GeO2 (space group No. 40) was studied in r2SCAN, where its powder SHG coefficient equals 1.57 pm/V, its maximum SHG coefficient d for parallel pump and harmonic polarizations equals 2.23 pm/V and its Miller's delta equals 0.387 pm/V.
Within r2SCAN, BaCu2HfS4 (barium copper hafnium sulfide) (space group No. 23) is found to have a powder SHG coefficient of 6.94 pm/V, a maximum SHG coefficient d for parallel pump and harmonic polarizations of 9.48 pm/V and a Miller's delta of 0.059 pm/V.
YCuS2 (yttrium copper sulfide) (space group No. 19) was studied in r2SCAN, where its powder SHG coefficient equals 2.41 pm/V, its maximum SHG coefficient d for parallel pump and harmonic polarizations equals 3.30 pm/V and its Miller's delta equals 0.008 pm/V.
Within r2SCAN, Zn2In2O5 (zinc indium oxide) (space group No. 160) is found to have a powder SHG coefficient of 1.25 pm/V, a maximum SHG coefficient d for parallel pump and harmonic polarizations of 1.56 pm/V and a Miller's delta of 0.031 pm/V.
Within r2SCAN, AuBrF6 (space group No. 4) is found to have a powder SHG coefficient of 2.75 pm/V, a maximum SHG coefficient d for parallel pump and harmonic polarizations of 4.38 pm/V and a Miller's delta of 0.450 pm/V.
Within r2SCAN, Mg4P6ON12 (space group No. 217) is found to have a powder SHG coefficient of 2.22 pm/V, a maximum SHG coefficient d for parallel pump and harmonic polarizations of 3.04 pm/V, a real part of the refractive index of 1.907 and a Miller's delta of 0.121 pm/V.
Within r2SCAN, BiMg2InO6 (bismuth magnesium indium oxide) (space group No. 146) is found to have a powder SHG coefficient of 8.90 pm/V, a maximum SHG coefficient d for parallel pump and harmonic polarizations of 14.1 pm/V and a Miller's delta of 0.201 pm/V.
WS2 (tungsten sulfide) (space group No. 187) was studied in r2SCAN, where its powder SHG coefficient equals 4.31 pm/V, its maximum SHG coefficient d for parallel pump and harmonic polarizations equals 6.24 pm/V and its Miller's delta equals 0.006 pm/V.
La(CO3)F (space group P-62m) was studied in r2SCAN, where its powder SHG coefficient equals 0.62 pm/V, its maximum SHG coefficient d for parallel pump and harmonic polarizations equals 0.89 pm/V and its Miller's delta equals 0.066 pm/V.
GePN3 (space group No. 4) was studied in r2SCAN, where its powder SHG coefficient equals 4.17 pm/V, its maximum SHG coefficient d for parallel pump and harmonic polarizations equals 6.41 pm/V and its Miller's delta equals 0.110 pm/V.
Within r2SCAN, CdBeSe2 (cadmium beryllium selenide) (space group No. 31) is found to have a powder SHG coefficient of 12.5 pm/V, a maximum SHG coefficient d for parallel pump and harmonic polarizations of 20.7 pm/V and a Miller's delta of 0.092 pm/V.
Within r2SCAN, MgCd3O4 (magnesium cadmium oxide) (space group No. 215) is found to have a powder SHG coefficient of 26.7 pm/V, a maximum SHG coefficient d for parallel pump and harmonic polarizations of 36.4 pm/V, a real part of the refractive index of 2.203 and a Miller's delta of 0.467 pm/V.